First-principles data

Ni3Pd4Ga (space group Im-3m) by DFT-PBEsol → volumetric mass density 10.83 g/cm^3, decomposition energy (negative if stable) 97 meV per atom, total density of states (TDOS) at EF 1.20 per eV per atom
PtGa₂Te₄ (space group P2₁/m) by r2SCAN+rVV10 → atomic volume 28.8 Å3/atom
CrHfO5 (space group P21) by r2SCAN+rVV10 → computed VBM–CBM gap 1.96 eV
CaNi₄Si (space group Pmma), no spin by DFT-r2SCAN → computed VBM–CBM gap 0.00 eV
lithium iron sulfate fluoride (LiFe(SO₄)F) (space group C2/m) by r2SCAN+U → magnetic moment per atom 0.00 Bohr magnetons per atom
CrNi2Ga2 (space group Cmmm) by DFT-r2SCAN → ΔEf -0.27 eV per atom
CaTcO₃ (space group Pnma) by DFT-r2SCAN → magnetic moment per atom 0.00 Bohr magnetons per atom
Ba3SiO (space group Pnma) by r2SCAN+rVV10 → ΔEf -1.45 eV per atom
NiBe₂ (space group I4/mmm) by DFT-r2SCAN → min. optical phonon freq. (Γ point) 406 cm⁻¹, maximum phonon frequency ω_max at the Gamma point (no NAC) 594 cm⁻¹
L10 PtHg(210) by DFT-r2SCAN → work function Φ 4.63 eV
yttrium monocarbide (YC) (space group I4/mmm), no spin by r2SCAN+rVV10 → volumetric mass density 4.77 g/cm^3, E_coh 6.21 eV per atom, total density of states (TDOS) at EF 0.368 per eV per atom
Na₃Os₅Pb₂ (space group P3̄) by DFT-r2SCAN → magnetic moment per atom 0.00 Bohr magnetons per atom